| Compound | Symmetry | Functional | Result |
|---|---|---|---|
| Mn3Ni5 | Cmmm | DFT (r2SCAN) | average on-site force constant of Mn 160 N/m; average on-site force constant of Ni 150 N/m |
| Ag2MgSnS4 | #111 | HSE06 + spin-orbit coupling | intrinsic S at 900 K -641 uV/K |